r²SCAN predicts that hilgardite-type Pb2B5O9I has an electron mass (along b) of 0.88 m_e, an electron mass (along a) of 2.9 m_e and an electron mass (along c) of 12 m_e.

r²SCAN gives TaNb2Si6 [No. 21] a bulk modulus of 188 GPa.